CrWCl4F2 in P-1, No. 2 by HISS => net magnetic moment 0.25 μB/atom
Ca2NiPtGa in Imm2, No. 44, at 3 GPa by r2SCAN => lattice constant a 4.097 Å, lattice constant b 8.753 Å, lattice constant c 5.407 Å, density 6.914 g/cm³, mean distance to the nearest neighbour 2.656 Å, shortest distance from Ca to its first shell of neighbours 2.965 Å
SrPb3S4 in R-3m, No. 166, -1% uniaxial strain along [1-100] by r2SCAN (remark: doubtful) => mean electronic relative permittivity 9.139, long-wavelength refractive index (mean over directions) 3.023
SrAu in R-3m, No. 166 by HSE06 => formation energy -0.58 eV/atom